Simulation summary

With DFT (r2SCAN), we obtain for an In atom (with a share of the trapped electrons; neighbours O at 2.10, 2.12, 2.18 and 2.34 Å; nearest metal In at 2.93 Å; 1.58 Å from the defect) at an O vacancy holding one H (charge -1; as H on metal; the missing O was bonded to 2 In, 1 Ga and 1 Zn; nearest metals In at 1.6 Å, In at 2.0 Å, Zn at 2.2 Å, Ga at 3.3 Å and Ga at 3.4 Å) in non-crystalline InGaZnO4 (remark: a learned potential made the glass; metals trap two of the electrons, and in HSE06 such forms are almost never as stable as charge +1) a change in atomic-sphere s occupancy Δn_s (same atom, with the defect minus without) of 0.07.